{"compound": "SrSnO3", "space_group": "C2/c", "method": "r2SCAN shifted to the HSE06 gap", "refractive index at 589 nm (along a)": 1.85, "refractive index at 589 nm (along b)": 1.87, "refractive index at 589 nm (perpendicular to the ab plane)": 1.88}